Calculated properties

[HSE06+SOC] Zr2N2S [P-3m1], electrons: thermoelectric power (TEP) at 600 K with doping of 1e+18 per cubic centimetre = -537 μV/K, thermoelectric power (TEP) at 600 K with doping of 1e+19 per cubic centimetre = -341 μV/K, thermoelectric power (TEP) at 600 K with doping of 1e+20 per cubic centimetre = -158 μV/K, thermoelectric power (TEP) at 600 K with doping of 1e+21 per cubic centimetre = -45 μV/K
[DFT-r2SCAN] LaAgOTe [P4/nmm, tetragonal]: E_form = -2.1 eV per atom